Calculated properties

| Crystal | Symmetry | Case | Theory | Remark | Result | measured |
|---|---|---|---|---|---|---|
| ZrTa2C3 | I4/mmm, No. 139 | - | PET-OMat-S (machine-learned potential) | - | mean atomic volume 12 Å³/atom | - |
| beta-mercuric sulfide | - | - | DFT (PBEsol) | - | D_calc 7.582 g/cm^3; mean nearest-neighbor separation 2.548 Å; cell parameter a 5.885 Å; average of the 4 shortest interatomic distances from the Hg site 2.548 Å | density 7.7 g/cm³ (zincblende, 300 K), a = 5.85 Å (cF8) |
| B2 cobalt aluminide | Pm-3m, No. 221 | -1% axial strain in the [001] direction | DFT (PBEsol) | - | ρ × λ parallel to the c axis 17.96 10⁻¹⁶ Ω m²; strain energy Es 0.911 meV/atom; axial stress under uniaxial loading (tensile positive) -2.595 GPa | - |
| NbZrTi2N4 | P4/mmm, No. 123 | - | PET-OMat-S (machine-learned potential) | without LO-TO splitting | highest phonon wavenumber at q = 0 (without LO–TO splitting) 590 cm⁻¹ | - |